Computed values

monoclinic InCu₅ (C2/m), +1.5% biaxial strain in the (001) plane
functional: HSE
calculated electronic band gap: 0.00 eV